MgCdZn2O4 in P3m1 / GGA-PBE / Debye temperature derived from elastic moduli: 369.9 K
W2MoS8O in Cmmm / PET-OMAD-S (machine-learned potential) / Debye temperature derived from elastic moduli: 353.9 K
ordered Mg$_{0.25}$Zn$_{0.75}$Se in Pm-3m / GGA-PBE / Debye temperature derived from elastic moduli: 301.6 K
In$_2$AlBP$_4$ in Cm / PET-OMat-S (machine-learned potential) / Debye temperature derived from elastic moduli: 385.0 K